First-principles data

We ran HISS on an O dangling bond (backed by three Hf) with F in place of the O near the interface of amorphous HfO2 on monolayer WS2 (1.9 Å into the amorphous HfO2 from interface 1) (remark: one site in one model; shallow levels aren't counted) and found that its q (stable for all EF in the 1L-WS2 gap) is 0.00 e.